According to DFT (LDA), the Ge_B defect in tetragonal ScBSe3 (I-4m2) (-1.5% biaxial strain in the (001) plane (indexed on the ordered cell), 1 in 5) (remark: doubtful: the average over energy may be far from the value at the Fermi level itself, and can even change the other way) has a density of states within about 0.4 eV of the Fermi level of 0.278 states/eV per atom.
According to DFT-PBEsol, cubic AgSe3 (Im-3m) has a formation energy of 0.00 eV/atom.
According to PBEsol+D3, a nanosheet of alpha-tin(II) oxide (layer count 2) has an electron affinity of 3.49 eV. Experiment gives SnO (P4/nmm) an electron affinity of 3.8 eV (printed film about 4 nm thick, UPS).
According to PBE0@PBE, a (100)-oriented surface of monoclinic Al4N3F3 (C2) (12.2 Å thick) has an electron affinity of 2.46 eV.
According to PBE+D3(BJ), a (100)-oriented surface of orthorhombic Cs3BrI2 (Cmmm) (12.6 Å thick) has an electron affinity of 0.86 eV.
At the HSE06@PBE level, rhombohedral ordered Mg0.5Zn0.5O (R-3m) shows a calculated band gap of 4.46 eV. In the lab, Mg0.5Zn0.5O (alloy) shows a band gap of 4.5 eV (film, metastable solid solution).
At the DFT-PBE level, the neutral N_C defect in tetragonal Ti2CN (P4/mmm) (32-atom supercell, elemental reference states) shows a formation energy of -1.60 eV.
According to PBEsol+SOC, the Sn_Si defect in C11b tungsten silicide (doped with 25% tin and biaxially strained by +2% in the (001) plane) has a density of states within about 0.4 eV of the Fermi level of 0.180 states/eV per atom.
According to DFT (r2SCAN), hexagonal HgSn3 (P6_3/mmc) (remark: doubtful) has a density of states within about 0.2 eV of the Fermi level of 0.419 states/eV per atom.
At the PBE+D3 level, a (11-20)-oriented surface of trigonal SrZn2N2 (P-3m1) (7.1 Å thick) shows an ionization potential of 3.36 eV.
At the PBE+D3(BJ) level, a nanosheet of trigonal ordered Hf0.25Zr0.75Se2 (P-3m1) (1-layer-thick film) shows a cleavage energy of 0.46 J/m2.
At the DFT-PBE level, the (100) surface of YSc2InN4 (I-4m2) (4.7 Å film) shows an ionization potential of 3.58 eV.
At the MACE-MPA-0 (machine-learned potential) level, HfTiSiGe (Pm) (remark: without LO-TO splitting) shows a highest zone-center phonon of 341 cm-1.
According to BLYP, a (100)-oriented surface of tetragonal K2PtH4 (I4/mmm) (14.2 Å thick) has an electron affinity of 2.18 eV.
At the AM05 level, K4AgAuP2 (C2/m) (remark: doubtful: it includes the strain energy of another functional's geometry) shows a formation energy of -0.38 eV/atom.
At the SevenNet-0 (machine-learned potential) level, the Al_Si defect in 2H-carborundum (1 out of 18) shows a substitution energy of 0.73 eV.
At the DFT-PBEsol level, a (001)-oriented surface of MoPt2-type VPt2 (12.6 Å thick) (remark: doubtful: it includes the strain energy of another functional's geometry) shows a surface energy of 2.68 J/m2.
At the DFT-PBEsol level, a neutral N vacancy (site 4 of 4) in GeSi2N4 (Cc) (28-atom cell, from the pure elements) shows a formation energy of 5.25 eV.
At the MEAM (force field) level, a (010)-oriented surface of orthorhombic NiFe (Cmmm) (21.5 Å thick) shows a surface energy of 2.09 J/m2.
At the PBE+D3(BJ) level, Cu substituting for Zn in Zn2GaAl3O8 (R-3m) (1 in 4) shows a calculated widest gap near the Fermi level of 2.130 eV and a calculated gap between filled and empty levels of 0.000 eV.
According to DFT-PBEsol, a slab model of the (001) surface of MgMnGe (about 13 Å thick, with gallium in place of the outermost magnesium) has a mean distance to the nearest neighbour of 2.571 Å, a height between the outermost atoms of 10.09 Å and a distance from a replaced site to the nearest atom of the rest of the film of 2.601 Å.
At the PET-OMAD-S (machine-learned potential) level, orthorhombic Y2ScAl2In3N8 (Cmm2) shows a formation energy of -0.85 eV/atom.
At the DFT-PBE level, a (0001)-oriented surface of ilmenite-type MnNiO3 (R-3) (9.1 Å thick) (remark: not the ground state; doubtful) shows an electron affinity of 4.52 eV.
According to DFT-PBE, the neutral V_O defect (site 2 of 4) in orthorhombic Zr2GeSiO8 (Cmm2) (24-atom supercell, elemental reference states) has a formation energy of 3.50 eV.